Calculated properties

| Compound | Space group | Case | Method | Result |
|---|---|---|---|---|
| InZrHf₂C | No. 123 | constrained to the Hf₂TiInC lattice | PBEsol | minimum optical phonon frequency ω_min at the Γ point (imaginary modes negative) 132.5 cm⁻¹ |
| TlY₂RbS₄ | No. 187 | - | r2SCAN | formation energy per atom -1.96 eV/atom |